First-principles data

Al1 N3 Y2 (C2/m) was studied in PET-OMAD-S (machine-learned potential), where its E_f equals -1.4 eV per atom. Sn2CN4 (Aea2) was studied in DFT (PBE) (remark: doubtful: it includes the strain energy of another functional's geometry), where its E_f equals 0.5 eV per atom. Within WC, Cr1 Nb1 Si1 (P-62m) is found to have an E_f of -0.5 eV per atom. Within MACE-MPA-0 (machine-learned potential), Ag1 Au1 In3 (C2) is found to have an E_f of -0.1 eV per atom. Co1 Mo1 Ta1 (P3m1) was studied in MACE-MPA-0 (machine-learned potential), where its E_f equals 0.2 eV per atom. cupric selenide (P63mc) was studied in r2SCAN+D4 (remark: doubtful: it includes the strain energy of another functional's geometry), where its E_f equals -0.2 eV per atom. Measurements on CuSe (hexagonal, P63/mmc) find a formation enthalpy of -40 kJ/mol, or -0.207 eV/atom. Within DFT-LDA, Cu3 In2 O6 Y1 (C2/m) (remark: doubtful: it includes the strain energy of another functional's geometry) is found to have an E_f of -1.8 eV per atom. O6 Pb2 Ti1 V1 (P4/mmm) was studied in PBE+rVV10L (remark: doubtful: it includes the strain energy of another functional's geometry), where its E_f equals -2.1 eV per atom. Within PBE+D4, Cu1 Hg1 S1 Te1 (P3m1) is found to have an E_f of -0.1 eV per atom. Within PBE+U, Al2 Bi2 Mn2 O9 (Pbam) is found to have an E_f of -2.4 eV per atom. Within MACE-MPA-0 (machine-learned potential), Hf1 N6 Nb4 Ta1 (P3m1) is found to have an E_f of -1.1 eV per atom. Within TPSS, WO3 (P21/c) (remark: doubtful) is found to have an E_f of -2.1 eV per atom. In the lab, WO3 (monoclinic, P21/c) shows a formation enthalpy of -842.7 kJ/mol (298 K). Within DFT (PBE), Dy6 Ni1 Se14 Si2 (P3) is found to have an E_f of -1.6 eV per atom. Within DFT (PBE), ordered MnZr0.5Ti0.5O3 (R3) is found to have an E_f of -2.4 eV per atom. Ag2 Ca1 Hf1 Sn4 (P4/mmm) was studied in DFT (r2SCAN) (remark: doubtful: it includes the strain energy of another functional's geometry), where its E_f equals -0.2 eV per atom. Within vdW-DF-C09, Nb1 O6 Ru1 Sr2 (P4/mmm) (remark: doubtful: it includes the strain energy of another functional's geometry) is found to have an E_f of -2.7 eV per atom. Within rSCAN, ordered Sn0.25Ge0.5Si0.25O2 (C2) (remark: doubtful: it includes the strain energy of another functional's geometry) is found to have an E_f of -2.0 eV per atom. ZrMo2IrSi4 (Pm) was studied in PET-OMat-S (machine-learned potential), where its E_f equals -0.4 eV per atom. Cd3 O10 S3 (P21) was studied in MACE-MPA-0+D3(BJ) (machine-learned potential), where its E_f equals -1.5 eV per atom. Within RPBE, wurtzite AlN (P63mc) is found to have an E_f of -1.4 eV per atom. In experiments on it, the formation enthalpy is -318.2 kJ/mol (hexagonal). Within DFT (r2SCAN), S8 Ta1 V1 W2 (Pmm2) (remark: doubtful: it includes the strain energy of another functional's geometry) is found to have an E_f of -1.0 eV per atom. Within MACE-MPA-0 (machine-learned potential), TaWS2Se2 (P3m1) (remark: doubtful: it includes the strain energy of another functional's geometry) is found to have an E_f of -0.8 eV per atom. Within DFT (PBE), B4 Hf1 Ni1 (Pbam) is found to have an E_f of -0.6 eV per atom. B2 Mg1 Se6 Sr2 (C2/m) was studied in WC, where its E_f equals -1.0 eV per atom.